Computed values

* tetragonal cadmium tin sulfide CdSnS2 (P4/mmm): GGA-PBEsol D(E) averaged from about 0.2 eV below to about 0.2 eV above EF 0.192 states/eV per atom, mean magnitude of the group velocity on the Fermi surface 6.625 10⁵ m/s
* orthorhombic tungsten niobium carbide WNbC2 (Pmm2): r²SCAN+SOC D(E) averaged from about 0.2 eV below to about 0.2 eV above EF 0.593 states/eV per atom, mean magnitude of the group velocity on the Fermi surface 3.656 10⁵ m/s
* tetragonal antimony (I4/mmm): HSE03 D(E) averaged from about 0.2 eV below to about 0.2 eV above EF 0.605 states/eV per atom, mean magnitude of the group velocity on the Fermi surface 15.52 10⁵ m/s
* hexagonal intermetallic SrAgSn (P63/mmc), lattice fixed to that of BaAgSn: HSE D(E) averaged from about 0.2 eV below to about 0.2 eV above EF 0.629 states/eV per atom
* cubic intermetallic AgLa (Pm-3m), lattice fixed to that of MgLa: WC D(E) averaged from about 0.2 eV below to about 0.2 eV above EF 1.108 states/eV per atom, mean magnitude of the group velocity on the Fermi surface 4.227 10⁵ m/s
* orthorhombic barium strontium iridium germanide BaSrIr4Ge4 (Cmmm): r²SCAN D(E) averaged from about 0.2 eV below to about 0.2 eV above EF 0.236 states/eV per atom, isotropic shear modulus μ (Hill approximation) 59.08 GPa, Hill Young's modulus EH 143.0 GPa, νH 0.211, longitudinal sound speed in the polycrystalline material 3.900 km/s, transverse elastic wave velocity in the polycrystal 2.361 km/s
* orthorhombic yttrium gold germanide Y2AuGe (Amm2): GGA-PBEsol D(E) averaged from about 0.2 eV below to about 0.2 eV above EF 0.517 states/eV per atom, mean magnitude of the group velocity on the Fermi surface 3.357 10⁵ m/s, isotropic shear modulus μ (Hill approximation) 46.16 GPa, Hill Young's modulus EH 118.0 GPa, νH 0.278, longitudinal sound speed in the polycrystalline material 4.310 km/s
* orthorhombic intermetallic Y2Rh2In (Immm): HSE D(E) averaged from about 0.2 eV below to about 0.2 eV above EF 0.468 states/eV per atom